Compound; Space group; Functional; Result
ikunolite (Bi4S3); R-3m; r²SCAN+rVV10; "6s-projected local density of states at the Fermi level per eV per bismuth atom 0.005; 6p-projected local density of states at the Fermi level per eV per bismuth atom 0.17; 3p-projected local density of states at the Fermi level per eV per sulfur atom 0.028"
Rb2NaAmBr6; Fm-3m; r²SCAN+rVV10; "energy above hull (E_hull) 59 meV atom⁻¹; atomisation energy per atom 3.32 eV per atom; calculated density 4.27 g/cm³; formation energy per atom including spin-orbit coupling -1.896 eV per atom"
PaSe2S; P21/m; r²SCAN+rVV10; on-site magnetic moment m_Pa 0.25 Bohr magnetons
ScMg2Zn3; P4/mmm; DFT-r2SCAN; on-site magnetic moment m_Sc 0.22 Bohr magnetons
Ra2ZnTeO6; Fm-3m; DFT-r2SCAN; "calculated smallest direct band-gap energy E_g,dir 1.18 eV; bandgap calculated with spin–orbit coupling (SOC) 1.19 eV"
La3ZnIn; Cmcm; DFT-r2SCAN; "5d-projected local density of states at the Fermi level per eV per lanthanum atom 0.85; 4f-projected local density of states at the Fermi level per eV per lanthanum atom 0.11; 3d-projected local density of states at the Fermi level per eV per zinc atom 0.009; 5s-projected local density of states at the Fermi level per eV per indium atom 0.035; 5p-projected local density of states at the Fermi level per eV per indium atom 0.42"
hexagonal Hf2BBi; P63/mmc; DFT-r2SCAN; bandgap calculated with spin–orbit coupling (SOC) 0.00 eV
monoclinic La6AuTe5; C2/m; r²SCAN+rVV10; "44 component of the elastic stiffness tensor in Voigt notation 43.1 GPa; 55 component of the elastic stiffness tensor in Voigt notation 44.7 GPa; 66 component of the elastic stiffness tensor in Voigt notation 30.2 GPa; 15 component of the elastic stiffness tensor in Voigt notation -20.4 GPa; 25 component of the elastic stiffness tensor in Voigt notation 20.5 GPa; 35 component of the elastic stiffness tensor in Voigt notation -0.2 GPa"
triclinic CaLa7Y4; P-1; DFT-r2SCAN; interstitial electron count per f.u. 0.04
trigonal Nb10Si6C; P-31m; DFT-r2SCAN; heat of formation -0.75 eV per atom
orthorhombic Ca3Rh6Ge5; Pmmn; DFT-r2SCAN; "mean Ca Bader volume 13.1 Å³; mean Rh Bader volume 20.2 Å³; mean Ge Bader volume 18.1 Å³"
tetragonal YNbO4 (yttrium niobate); I41/amd; DFT-r2SCAN; "electron effective mass for density of states calculations 1.1 m_0; effective density of states in the conduction band at 300 K 2.7e+19 per cm³; energy distance from the lowest conduction band to the next 0.34 eV; m_h* 3.0 m_0; hole DOS mass m_dh 4.4 m_0; hole effective density of states (Nv) at 300 K 2.3e+20 per cm³"
rhombohedral Sc3AlO6; R-3; DFT-HSE06; "calculated smallest direct band-gap energy E_g,dir 6.34 eV; bandgap calculated with spin–orbit coupling (SOC) 6.29 eV"
Y3SbS6; Cmc21; r²SCAN shifted to the HSE06 gap; "long-wavelength index of refraction 2.76; electronic part of the relative permittivity (ε_el) 7.62; optical constant n at 589 nm 3.51; static electronic birefringence 0.293; birefringence at a wavelength of 589 nm 1.218; direct absorption onset at α = 1 μm⁻¹ 1.99 eV"
litidionite (KNaCuSi4O10); -; r²SCAN+U; heat of formation -2.70 eV per atom
hexagonal BaAl(BO3)F2 (BABF); P-62c; DFT-r2SCAN; heat of formation -3.45 eV per atom